tetragonal Rb2MgMnF6 (space group P4/mmm, No. 123) by HSE06 hybrid DFT => narrowing of the HSE06 gap on aligning the spins 0.90 eV, HSE06 gap with parallel spins 5.12 eV
BaAl2 (space group P6/mmm) by r2SCAN meta-GGA => density 3.34 g/cm³, energy above competing phases 33 meV/atom, cohesive energy 3.34 eV/atom, states at Fermi level 0.60 per eV per atom